Simulation summary

Compound; Space group; Method; ΔH_mix relative to CsHSO4 (P21/c) and CsHSeO4 (P21/c) [meV atom⁻¹]
triclinic Cs4H4Se3SO16; P1, no. 1; GGA-PBE; 0.642
monoclinic Cs2H2SeSO8; Pc, no. 7; GGA-PBEsol; 1.193